Calculated properties

| Formula | Symmetry | Case | Functional | Remark | Substitutional energy [eV] |
|---|---|---|---|---|---|
| Rb2NaTlF6 | Fm-3m | Pb substituting for Tl, 1 in 4 | DFT (r2SCAN) | - | -0.26 |
| InGaZnO4 | R3m | Sc dopant on a Zn site, 1 in every 4 substituted | DFT-PBEsol | - | -3.95 |
| Sn3S5Se | - | P dopant on a S site (site 2 of 2) in a sheet, 1 in every 20 substituted | r2SCAN+D3(BJ) | doubtful: it includes the strain energy of another functional's geometry | 2.72 |
| CeMo6S8 | R-3 | Nb substituting for Mo, 1 in 12 | DFT (LDA) | - | -0.12 |
| LaAlGeO5 | C2/c | H dopant on an O site (3-fold site), 1 in every 20 substituted | DFT (r2SCAN) | - | 6.48 |
| NaCuCdS2 | P3m1 | Ag dopant on a Cd site, 1 in every 9 substituted | r2SCAN+SOC | doubtful | 0.79 |
| Mo2C | P-31m | Ag dopant on a Mo site, 1 in every 18 substituted | DFT (r2SCAN) | - | 2.42 |
| Ba2WO3F4 | Cc | As dopant on an O site (site 3 of 3), 1 in every 12 substituted | WC | doubtful: it includes the strain energy of another functional's geometry | 7.20 |